Simulation summary

| formula | space group | theory | heat of formation [eV per atom] |
|---|---|---|---|
| chalcopyrite silver aluminium diselenide | I-42d | r2SCAN meta-GGA | -0.74 |
| Y-Au-Zn compound Y3Au2Zn | P4/mmm | DFT (PBEsol) | -0.70 |